Task: estimate the DFT-HSE06 result for substitutional Se on the Si site at the GaP/Si(001) interface (incorporated dose: 1.69x10^14 at/cm2).
Answer: interface segregation energy E_seg with respect to bulk Si -0.17 eV

Q: What does DFT-r2SCAN give for Br_i at the Si0.5Ge0.5/Si(110) heterointerface (incorporated dose: 1.19x10^14 at/cm2) (remark: another sort of site lies lower; the alloy is an ordered stand-in)?
A: The interface segregation energy E_seg with respect to bulk Si is -0.20 eV, the E(solute at interface) − E(solute in bulk Si0.5Ge0.5) is 0.02 eV and the relative solute energy in bulk Si0.5Ge0.5 (solute in bulk Si taken as zero) is -0.21 eV.

Task: estimate the DFT-HSE06 result for interfacial Y_Ti in TiSi(111)/Si(001) (incorporated dose: 1.12x10^14 at/cm2) (remark: an idealized interface; the same calculation in r2SCAN failed its lab check).
Answer: E(solute at interface) − E(solute in bulk TiSi) -1.55 eV and electron Schottky barrier height shift, doped minus undoped 0.02 eV

Task: estimate the DFT-r2SCAN result for bismuth substituted for germanium or silicon at the interface between SiO2 and the Si0.5Ge0.5(001) substrate (incorporated dose: 0.81x10^14 at/cm2) (remark: an idealized interface; this method failed its lab check).
Answer: E(solute at interface) − E(solute in bulk Si0.5Ge0.5) 0.05 eV

Task: estimate the DFT-HSE06 result for C54-TiSi2(111) contact on Si(001) with As_Si at the interface (incorporated dose: 1.12x10^14 at/cm2) (remark: an idealized interface; the same calculation in r2SCAN failed its lab check).
Answer: interface segregation energy E_seg with respect to bulk Si -0.94 eV, segregation energy from bulk C54-TiSi2 -0.32 eV, dopant redistribution energy from Si bulk into C54-TiSi2 bulk -0.62 eV and electron Schottky barrier height shift, doped minus undoped 0.01 eV

Q: What does DFT-r2SCAN give for H_i at the Si0.5Ge0.5/Si(001) heterointerface (incorporated dose: 1.69x10^14 at/cm2) (remark: the alloy is an ordered stand-in)?
A: The interface segregation energy E_seg with respect to bulk Si is 0.00 eV, the E(solute at interface) − E(solute in bulk Si0.5Ge0.5) is -0.10 eV and the relative solute energy in bulk Si0.5Ge0.5 (solute in bulk Si taken as zero) is 0.10 eV.

Q: What does DFT-r2SCAN give for substitutional Zn on Ge or Si sites at the Ge/Si(001) interface (incorporated dose: 0.84x10^14 at/cm2)?
A: The interface segregation energy E_seg with respect to bulk Si is -0.87 eV and the interface segregation energy E_seg with respect to bulk Ge is 0.17 eV.

Q: What does DFT-r2SCAN give for Tl in place of Ge or Si at the interface of Si0.5Ge0.5 on Si(001) (0.84×10¹⁴ per cm²) (remark: the alloy is an ordered stand-in)?
A: The interface segregation energy E_seg with respect to bulk Si is -0.20 eV and the E(solute at interface) − E(solute in bulk Si0.5Ge0.5) is 0.07 eV.